{"compound": "Rb2NaSbCl6", "space_group": "Fm-3m", "method": "r²SCAN+rVV10", "energy above the convex hull [meV atom⁻¹]": 29, "atomization energy per atom [eV per atom]": 3.15, "ρ [g cm⁻³]": 2.96, "ΔE_f with SOC [eV per atom]": -1.797}
{"compound": "Co1 Cu1 Ni1 Ti1", "space_group": "Pmmm", "method": "r²SCAN", "remark": "metallic, and in good metals electrons carry most of the heat", "B/G ratio": 2.07, "longitudinal elastic wave velocity (v_l) [km/s]": 6.39, "transverse speed of sound [km/s]": 3.46, "average speed of sound [km/s]": 3.87, "θ_Debye [K]": 509, "minimum lattice thermal conductivity [W/mK]": 1.4}
{"compound": "Cu1 Ni1 Sc1 Zr1", "space_group": "F4̄3m", "method": "r²SCAN", "atomic volume [Å^3/atom]": 16.5}
{"compound": "ordered AgSe₀.₅S₁.₅", "space_group": "Cc", "method": "r²SCAN", "elastic modulus c11 [GPa]": 57.4, "elastic modulus c12 [GPa]": 31.4, "elastic modulus c13 [GPa]": 18.0, "elastic modulus c22 [GPa]": 62.4, "elastic modulus c23 [GPa]": 23.0, "elastic modulus c33 [GPa]": 37.7}
{"compound": "Ag1 La3 Si1 Te7", "space_group": "P6₃", "method": "r²SCAN+rVV10", "mean atoms-in-molecules (AIM) charge on Ag [e]": 0.00, "mean atoms-in-molecules (AIM) charge on La [e]": 1.74, "mean atoms-in-molecules (AIM) charge on Si [e]": 0.88, "mean atoms-in-molecules (AIM) charge on Te [e]": -0.87}
{"compound": "C₁₀H₉N₃O₂S₂", "space_group": "P1̄", "method": "r²SCAN+rVV10", "energy above the convex hull [meV atom⁻¹]": 275, "atomization energy per atom [eV per atom]": 4.88, "ρ [g cm⁻³]": 1.61}
{"compound": "Cu1 Ga12 La4", "space_group": "Im3̄m", "method": "r²SCAN", "atomic volume [Å^3/atom]": 20.8}
{"compound": "HoNi9In2", "space_group": "P4/mbm", "method": "r²SCAN", "Ho 5d PDOS per atom integrated over occupied states": 2.3, "band center ε_5d − E_F of occupied Ho states [eV]": -2.84, "Ni 3d PDOS per atom integrated over occupied states": 8.8, "band center ε_3d − E_F of occupied Ni states [eV]": -2.13, "In 5s PDOS per atom integrated over occupied states": 1.2, "band center ε_5s − E_F of occupied In states [eV]": -6.83}
{"compound": "Fe2 Pt6 V1", "space_group": "Fmmm", "method": "r²SCAN", "magnitude of m_s(V) with SOC [μB]": 1.51, "magnitude of m_s(Fe) with SOC [μB]": 3.29, "magnitude of m_s(Pt) with SOC [μB]": 0.24, "net spin moment with SOC [μB per formula unit]": 6.08}
{"compound": "Ir1 Sc1 Y1 Zn1", "space_group": "F4̄3m", "method": "r²SCAN", "unscreened Drude plasma energy [eV]": 5.01, "lowest-energy plasmon [eV]": 13.63, "solar-weighted absorptance of an optically thick sample [%]": 45, "visible light transmission (VLT) through a 10 nm film [%]": 46, "average interband ε₂ between 800 and 2500 nm": 29}
{"compound": "ScSbO4", "space_group": "I41md", "method": "r²SCAN", "calculated direct gap E_g^dir [eV]": 2.00, "calculated band gap with SOC [eV]": 2.00}
{"compound": "Cl5 Cu2 Rb2", "space_group": "Ima2", "method": "r²SCAN+rVV10", "nearest-neighbour Cu–Cl distance [angstrom]": 2.26, "nearest-neighbour Rb–Cl distance [angstrom]": 3.12}